Calculated properties

* oxidation of the Si-Si bond in the silicon cluster model SiH(SiH3)2-SiH3 by H2O2 in aqueous solution, stepwise oxidative pathway, 1 M etchant, 6 added explicit waters: PBE0-D3(BJ)/SMD//B3LYP-D4 (remark: this method missed its lab check) Gibbs energy of the reactant complex relative to the separated reactants (25 °C) 33.1 kJ/mol, Gibbs energy of the first transition state relative to the separated reactants (Si-O forms and 2 H transfers, 25 °C) 93.9 kJ/mol, Gibbs energy of the intermediate relative to the separated reactants (with the bond whole, 25 °C) 87.2 kJ/mol, Gibbs energy of the second transition state relative to the separated reactants (Si-O forms, Si-Si breaks, O-O breaks and H transfer, 25 °C) 107.7 kJ/mol, Gibbs energy of the product complex relative to the separated reactants (25 °C) -425.0 kJ/mol
* the aqueous cleavage of the Si-Sb bond of SiF3-SbH2 (a cluster model of antimony-doped silicon) by HF2⁻, 3 further explicit waters, etchant at 1 mol/L, associative path: LC-ωPBE-D3(BJ)/SMD//B3LYP-D4 (remark: this method missed its lab check) Gibbs energy of the reactant complex relative to the separated reactants (25 °C) 30.6 kJ/mol, Gibbs energy of the first transition state relative to the separated reactants (Si-F forms, 25 °C) 31.9 kJ/mol, Gibbs energy of the first intermediate relative to the separated reactants (adduct, 25 °C) -5.7 kJ/mol, Gibbs energy of the second transition state relative to the separated reactants (Si-F forms and H transfer, 25 °C) 18.7 kJ/mol, Gibbs energy of the second intermediate relative to the separated reactants (adduct, 25 °C) -3.7 kJ/mol, Gibbs energy of the third intermediate relative to the separated reactants (with the bond broken and a new group on the center, 25 °C) -1.4 kJ/mol
* the aqueous cleavage of the Zr-O bond of Zr(OH)2F-OZr(OH)3 (a cluster model of ZrO2) by F⁻, 3 further explicit waters, etchant at 1 mol/L, a path on which the metal first binds the new group: LC-ωPBE-D3(BJ)/SMD//B3LYP-D4 (remark: this method missed its lab check; includes the metal's uptake of water; the metal may hold too few waters; forms with a further bridge, which can be much lower, were left out) Gibbs energy of the reactant complex relative to the separated reactants (25 °C) -39.3 kJ/mol, Gibbs energy of the first transition state relative to the separated reactants (Zr-F forms, 25 °C) -40.0 kJ/mol
* cleavage of the In–O bond by HF in water for the InCl2(H2O)-OIn(OH)2(H2O) cluster model of In2O3, 1 M etchant, 3 more waters treated explicitly, bond from the metal to the incoming group forms first: LC-ωPBE-D3(BJ)/SMD//B3LYP-D4 (remark: this method missed its lab check; includes the metal's uptake of water; the metal may hold too few waters; forms with a further bridge, which can be much lower, were left out) Gibbs energy of the reactant complex relative to the separated reactants (25 °C) -48.6 kJ/mol, Gibbs energy of the first transition state relative to the separated reactants (In-F forms, 25 °C) -22.7 kJ/mol, Gibbs energy of the intermediate relative to the separated reactants (with the bond whole and a new group other than water on the metal, 25 °C) -64.8 kJ/mol, Gibbs energy of the second transition state relative to the separated reactants (In-O breaks, 25 °C) -31.6 kJ/mol, Gibbs energy of the product complex relative to the separated reactants (25 °C) -45.2 kJ/mol